Simulation summary

[r²SCAN] FeIr₂ [P2₁/m], neutral hydrogen interstitial, 24 atoms per supercell: DOS within ~0.4 eV of EF = 0.786 states/eV per atom, near-EF spin polarization = 0.45 %, total magnetic moment per cell = 0.113 μ_B, maximum site-projected spin moment = 2.966 μ_B
[rVV10] TaWV₂S₈ [P-6m2], neutral hydrogen interstitial, 36 atoms per supercell: DOS within ~0.4 eV of EF = 0.410 states/eV per atom, near-EF spin polarization = -20.65 %, total magnetic moment per cell = 4.17 μ_B, maximum site-projected spin moment = 0.811 μ_B
[PBEsol+DMFT] La₃Pt₂NiIn₃ [P-62m], (10-10) facet, 6.6 Å thin film: maximum long-time d-shell magnetic moment in the paramagnetic phase = 0.107 μ_B, maximum short-time (τ = 0) d-shell moment = 0.979 μ_B, quasi-particle mass in units of the bare band mass = 1.087
[PBEsol] MgZn3SSe3 [Cm], (010) surface, 6.0 Å film: CBM depth below vacuum = 3.51 eV
[r²SCAN+rVV10] NiSO₄ [Cmcm], neutral nickel self-interstitial, vs. pure elements, 36 atoms/cell (remark: not the ground state; doubtful: it includes the strain energy of another functional's geometry): E_f = 3.07 eV
[PBEsol] Ti₂NbIn [P4/mmm], (1 1 0) facet, 4.7 Å thin film: DOS within ~0.2 eV of EF = 1.414 states/eV per atom
[vdW-DF-cx] La5RuSe4 [I4/m], (110) surface, 13.4 Å film (remark: doubtful: it includes the strain energy of another functional's geometry): surface formation energy = 0.79 J/m²
[PBEsol+D3] Cd₃HgSeTe₃ [P3m1], arsenic replacing tellurium (next to 4 Cd), site fraction 1/12 (remark: doubtful: it includes the strain energy of another functional's geometry): substitutional energy = 1.14 eV
[r²SCAN+rVV10] GeO [Pmn2₁], freestanding sheet, layer number N = 1: E_form = -1.14 eV atom⁻¹
[PBE0@PBE] sphalerite-type CdSe, (1 1 0) facet, 6.5 Å thin film: calculated minimum direct band gap = 2.978 eV [measured: bulk CdSe (sphalerite, F-43m): band gap 1.7 eV (300 K, direct)]
[r²SCAN+D4] Cd₄ZnSe₂Te₃ [Imm2], neutral cadmium vacancy defect (site 4 of 4), vs. pure elements, 30 atoms/cell (remark: doubtful: it includes the strain energy of another functional's geometry): E_f = 3.27 eV
[PBEsol+DMFT] NiCu₂ [P-3m1], (0001) facet, 12.2 Å thin film: maximum long-time d-shell magnetic moment in the paramagnetic phase = 0.220 μ_B, maximum short-time (τ = 0) d-shell moment = 0.990 μ_B, quasi-particle mass in units of the bare band mass = 1.759
[mBEEF] La5Ga2 [C2/c]: DOS within ~0.4 eV of EF = 1.174 states/eV per atom
[PBEsol] Pd₂NiSb₆ [P-31m]: B0 = 93 GPa
[r²SCAN] AuCuGa₂O₄ [P-6m2]: electron band mass = 0.46 mₑ
[HSE06] Ag2CdSnSe4 [Pm], Al substituting for Cd, 1 in 4: calculated highest occupied to lowest unoccupied eigenvalue gap = 0.000 eV